First-principles data

compound & symmetry & case & functional & remark & result \\
\hline
W₂RhIr & Pmm2 & - & r2SCAN & - & magnetic moment 0.00 μB/atom \\
NaGa3SnP4 & P3m1 & - & r²SCAN+rVV10 & - & bulk modulus 61 GPa \\
marcasite-type ruthenium ditelluride & Pnnm & temperature: 600, bands: hse06, doping: 21 & r²SCAN's bands fitted to HSE06's (with spin-orbit coupling) & - & band gap of the bands used, in HSE06 with spin-orbit coupling, negative for an overlap 0.97 eV \\
Tl2Ti2O7 & Pnma & - & Meep, on r²SCAN with the gap of HSE06 & - & wire-grid transmittance at 248 nm 41 % \\
Ru2ZnGa4Ge & P42/m & - & HSE06 & - & formation energy -0.42 eV/atom \\
Ca₂Bi₂Te₅ & P-3m1 & - & HSE06 & - & calculated band gap 1.31 eV \\
HgGa2SiP4 & I-4 & (110) surface & r2SCAN & may be polar & surface energy 0.82 J/m2 \\
Nd₂B₅C₃ & Amm2 & - & r2SCAN & - & resistivity at 300 K 18.6 μΩ cm \\